Simulation summary

| Compound | Symmetry | System | Method | Remark | Result | lab value |
|---|---|---|---|---|---|---|
| Ta2Nb4CN2 | C2 | - | PET-OMat-S (machine-learned potential) | - | cell volume per atom 13.8 A^3/atom | - |
| ZrHfO4 | C2 | - | DFT-PBEsol | - | density 3.060 g/cm3; average nearest-neighbor distance ⟨dNN⟩ 1.942 angstrom; lattice parameter a 11.00 angstrom; cell parameter along the b axis 6.350 angstrom; c lattice constant 10.37 angstrom; conventional unit-cell parameter β 90.00 ° | - |
| MgPdTe4 | P21/c | -1% biaxial strain in the (010) plane | DFT-PBE | - | DOS near EF (about ±0.4 eV) 0.457 states/eV per atom; ΔE vs. the undeformed cell 1.162 meV/atom; average in-plane stress (σxx + σyy)/2 (tensile > 0) -0.688 GPa | - |
| SrAlSi | P-6m2 | - | BLYP | - | computed VBM–CBM gap 0.00 eV | SrAlSi (phase not stated): band gap 0 eV (a metal, no gap) |
| Ge3C | P2/m | biaxially strained by +1.2% in the (001) plane | DFT-r2SCAN | - | DOS near EF (about ±0.2 eV) 0.134 states/eV per atom; ΔE vs. the undeformed cell 3.056 meV/atom; average in-plane stress (σxx + σyy)/2 (tensile > 0) 2.241 GPa | - |
| BaTaS3 | P63/mmc | - | DFT-r2SCAN | - | DOS near EF (about ±0.2 eV) 0.281 states/eV per atom | - |
| Ca2AlTaO6 | I4/m | P = 12 GPa | DFT (LDA) | - | electron effective mass m* 1.25 m_0 | - |
| Sn2PtSSe5 | - | freestanding sheet | DFT-PBEsol | doubtful | ionization potential 5.68 eV | - |
| NbMo3 | Cmmm | uniaxial strain ε = +2% along [010] | DFT-PBEsol | - | cell volume per atom 15.9 A^3/atom | - |
| InGa4P5 | Imm2 | - | SevenNet-0 (machine-learned potential) | - | cell volume per atom 21.8 A^3/atom | - |
| zincblende ZnS | - | uniaxial strain ε = -1% along [111] | GW (G0W0 from PBE) | - | computed Eg (direct) 3.315 eV | unstrained ZnS (zinc blende, F-43m): band gap 3.68 eV (direct, bulk) |
| NbTi3O8 | C222 | - | DFT-PBE | - | cell volume per atom 12.1 A^3/atom | - |